With MACE-MPA-0 (machine-learned potential), we obtain for ordered SnSi1.5Ge0.5C2 [R3m, rhombohedral] a lowest ω_opt(Γ) (< 0 if imaginary) of 58.66 cm-1.

With vdW-DF2, we obtain for MgZnSe2 [P3m1] a lowest ω_opt(Γ) (< 0 if imaginary) of 68.73 cm-1.

Calculations on B2 NiMn (-2% biaxial strain in the (001) plane) with PET-OMat-S (machine-learned potential) yield a lowest ω_opt(Γ) (< 0 if imaginary) of 241.1 cm-1.

With DFT-r2SCAN, we obtain for CsCl-type PdLi (+1% biaxial strain in the (001) plane) a lowest ω_opt(Γ) (< 0 if imaginary) of 373.2 cm-1.

Calculations on BAlP2 [P3m1] with DFT-PBE yield a lowest ω_opt(Γ) (< 0 if imaginary) of 129.0 cm-1.

With DFT-PBEsol, we obtain for cadmium zirconate (CdZrO3) [R3c, rhombohedral] a lowest ω_opt(Γ) (< 0 if imaginary) of 86.01 cm-1.

With PET-OMAD-S (machine-learned potential), we obtain for L12 Pd3Au (-2% biaxial strain in the (110) plane) a lowest ω_opt(Γ) (< 0 if imaginary) of 127.6 cm-1.

With PET-OMat-S (machine-learned potential), we obtain for Cr4TiVC4 [C2/m, monoclinic] a lowest ω_opt(Γ) (< 0 if imaginary) of 121.4 cm-1.

With DFT-PBE, we obtain for YSc2In2N5 [Immm] a lowest ω_opt(Γ) (< 0 if imaginary) of 92.77 cm-1.

Calculations on ordered Ge0.5Si0.5O2 [Cmmm, orthorhombic] (+3% uniaxial strain along [010], other dimensions held) with PET-MAD-S 1.6 (machine-learned potential) yield a lowest ω_opt(Γ) (< 0 if imaginary) of 202.0 cm-1.

With DFT-PBEsol, we obtain for ilmenite-type magnesium metasilicate (+3% biaxial strain in the (0001) plane, other dimensions held) a lowest ω_opt(Γ) (< 0 if imaginary) of 257.8 cm-1.

Calculations on NiAs-type SnCu (+0.5% uniaxial strain along [0001]) with DFT-PBEsol yield a lowest ω_opt(Γ) (< 0 if imaginary) of 115.2 cm-1.

Calculations on hcp lithium metal [P63/mmc, hexagonal] (+2% uniaxial strain along [11-20], other dimensions held) with DFT-PBE (remark: doubtful) yield a lowest ω_opt(Γ) (< 0 if imaginary) of 113.6 cm-1.

With DFT-PBEsol, we obtain for LiCaMg2 [P4/mmm] a lowest ω_opt(Γ) (< 0 if imaginary) of 153.5 cm-1.

Calculations on Ca3Ag3P2Bi [P-6, hexagonal] with PET-OMat-S (machine-learned potential) yield a lowest ω_opt(Γ) (< 0 if imaginary) of 56.43 cm-1.

With PET-OMAD-S (machine-learned potential), we obtain for Y2Sc2AlN5 [R3m] a lowest ω_opt(Γ) (< 0 if imaginary) of 101.9 cm-1.

With DFT-PBE, we obtain for HfTa3C4 [Pm-3m, cubic] (+3% biaxial strain in the (111) plane, other dimensions held) a lowest ω_opt(Γ) (< 0 if imaginary) of 123.6 cm-1.

With PET-MAD-S 1.6 (machine-learned potential), we obtain for Sc5YN6 [C2/m, monoclinic] a lowest ω_opt(Γ) (< 0 if imaginary) of 172.1 cm-1.

With SevenNet-l3i5 (machine-learned potential), we obtain for LaYSc2O6 [Pm, monoclinic] a lowest ω_opt(Γ) (< 0 if imaginary) of -115.1 cm-1.

With DFT-PBEsol, we obtain for zinc germanium nitride (ZnGeN2) [R3m, rhombohedral] (-0.8% biaxial strain in the (0001) plane) a lowest ω_opt(Γ) (< 0 if imaginary) of 118.1 cm-1.

With MACE-MPA-0 (machine-learned potential), we obtain for Hf2CoPtSi4 [Pm, monoclinic] (remark: doubtful: it relaxed to a cell whose proportions differ from the given one's by over 8%) a lowest ω_opt(Γ) (< 0 if imaginary) of 53.15 cm-1.

With DFT-PBEsol, we obtain for NaMo3O9 [P6/mmm, hexagonal] a lowest ω_opt(Γ) (< 0 if imaginary) of -76.18 cm-1.

Calculations on PtCu2 [P-3m1, trigonal] with PET-OMat-S (machine-learned potential) yield a lowest ω_opt(Γ) (< 0 if imaginary) of 80.47 cm-1.

With PET-OMAD-S+D3(BJ) (machine-learned potential), we obtain for K2SrH2Cl2 [P4/mmm, tetragonal] (at 4 GPa) a lowest ω_opt(Γ) (< 0 if imaginary) of -439.4 cm-1.

Calculations on α-NaVO2 (+1.5% biaxial strain in the (001) plane) with DFT-PBEsol (remark: not the ground state) yield a lowest ω_opt(Γ) (< 0 if imaginary) of 185.2 cm-1.

Calculations on L21 TiFe2Sn (-1.5% biaxial strain in the (001) plane) with DFT-PBEsol yield a lowest ω_opt(Γ) (< 0 if imaginary) of 228.0 cm-1.

Calculations on indium(III) nitride (InN) with DFT-PBE yield a lowest ω_opt(Γ) (< 0 if imaginary) of 83.93 cm-1.

Calculations on gamma titanium aluminide (+1% uniaxial strain along [100]) with DFT-PBEsol yield a lowest ω_opt(Γ) (< 0 if imaginary) of 271.1 cm-1.

Calculations on KLaO2 [R-3m, rhombohedral] (+3.6% biaxial strain in the (10-10) plane) with DFT (LDA) yield a lowest ω_opt(Γ) (< 0 if imaginary) of 71.81 cm-1.

With DFT-r2SCAN, we obtain for B2PN [P-4m2, tetragonal] a lowest ω_opt(Γ) (< 0 if imaginary) of 426.1 cm-1.

With DFT-PBE, we obtain for PbSbAsO6 [P312, trigonal] (-1% biaxial strain in the (0001) plane) a lowest ω_opt(Γ) (< 0 if imaginary) of 75.84 cm-1, an orientationally averaged electronic relative permittivity εr,∞ of 4.457, a directionally averaged long-wavelength refractive index of 2.111 and an optical anisotropy Δn (ne − no) of -0.019.

Calculations on PbTaO3 [Pm-3m, cubic] with optB88-vdW yield a lowest ω_opt(Γ) (< 0 if imaginary) of 63.76 cm-1.